Calculated properties

Formula & Space group & Case & Method & Calculated bandgap energy [eV] & experiment \\
\hline
Ag1 Nb1 O3 & Cmcm & - & HSE06@PBE & 2.88 & Ag1 Nb1 O3 (perovskite): band gap 2.8 eV \\
Ge1 O7 Sc2 Si1 & Cm & +2.4% (010) biaxial strain & DFT-HSE06 & 6.18 & - \\